Benchmark for FeSb (P63/mmc)

Formation energy
- calculated, PBE: 0.007 eV/atom
- calculated, PBEsol: -0.036 eV/atom
- calculated, PET-OMat-S (machine-learned potential): 0.031 eV/atom
- measured: -10 kJ/mol, or -0.052 eV/atom (formation enthalpy)
- measured: -10 kJ/mol, or -0.0518 eV/atom (formation enthalpy, 298 K)

Lattice constant a
- calculated, PBE: 4.021 Å
- calculated, PBEsol: 3.95 Å
- measured: 4.072 Å (NiAs type)
- measured: 4.068 Å (NiAs type)
- measured: 4.09 Å (B8)

Lattice constant c
- calculated, PBEsol: 4.947 Å
- calculated, PBE: 5.006 Å
- measured: 5.163 Å (NiAs type)

Density
- calculated, PBE: 8.32 g/cm³
- calculated, PBEsol: 8.825 g/cm³
- measured: 8.05 g/cm³ (hexagonal, X-ray diffraction)